| Compound | Space group | System | experiment | Method | Result |
|---|---|---|---|---|---|
| hexagonal indium gallium sulfide (InGaS2) | P-6m2 | - | - | HSE06@PBE | theoretical band gap 1.78 eV |
| CuInTe2 | R-3m | - | CuInTe2 (chalcopyrite, I-42d): density = 6.02 g/cm³ | PBEsol | calculated density 7.518 g/cm3; average nearest-neighbor distance 2.817 Å; lattice parameter a 4.049 Å; mean bond length between the In site and its 6 nearest neighbours 3.034 Å |
| orthorhombic NbMoGe2Si2 | F222 | uniaxial [100] strain of -2.25% | - | LDA | DOS within ~0.2 eV of EF 0.457 states/eV per atom; strain energy 7.679 meV atom⁻¹; uniaxial stress (+ tensile, − compressive) -7.696 GPa |
| tetragonal barium calcium hafnium oxide (BaCaHf2O6) | I-42m | P = 1.5 GPa | - | PW91 | average volume per atom 13.9 Å3/atom |